DFT results

## tetragonal Zr2Pt2AlBi (I-42d), (110) facet, 4.5 Å slab
r2SCAN+SOC results
remark: doubtful: it includes the strain energy of another functional's geometry
surface energy: 1.61 J/m²

## orthorhombic Ti5Ge (Cmmm), (010) facet, 12.7 Å slab
r2SCAN+SOC results
surface energy: 2.19 J/m²

## LaNi2Si2 (P4/nmm), (100) surface, 6.1 Å film
GGA-PBEsol results
surface energy: 1.59 J/m²

## monoclinic Cd3SeTe2 (Cc), (010) facet, 20.2 Å slab
r2SCAN+SOC results
remark: doubtful: it includes the strain energy of another functional's geometry
surface energy: 0.31 J/m²

## tetragonal LaFeSi3 (I4mm), (100) facet, 4.1 Å slab
HISS results
remark: doubtful: it includes the strain energy of another functional's geometry
surface energy: 0.46 J/m²

## tetragonal CeFe2P2 (I4/mmm), (100) facet, 5.7 Å slab
GGA-PBEsol results
surface energy: 2.26 J/m²

## tetragonal Hf4ZnGa (P4/mcc), (101) facet, 8.1 Å slab
r2SCAN+SOC results
remark: doubtful: it includes the strain energy of another functional's geometry
surface energy: 1.93 J/m²

## tetragonal Tl2HgSiSe4 (I-42m), (100) facet, 11.9 Å slab
LDA results
remark: doubtful: it includes the strain energy of another functional's geometry
surface energy: 0.26 J/m²

## tetragonal SrMgPdSi2 (I-4m2), (100) facet, 6.3 Å slab
SevenNet-0 (machine-learned potential) results
surface energy: 0.77 J/m²

## SrMgZn2F8 (Cmmm), (010) surface, 7.0 Å film
HSE06 results
surface energy: 0.35 J/m²

## hexagonal Ta4SnC2P (P-6m2), (11-20) facet, 6.5 Å slab
r2SCAN+SOC results
remark: doubtful: it includes the strain energy of another functional's geometry
surface energy: 2.33 J/m²

## tetragonal U2Co2In (P4/mbm), (100) facet, 3.7 Å slab
LDA results
remark: doubtful: it includes the strain energy of another functional's geometry
surface energy: 1.98 J/m²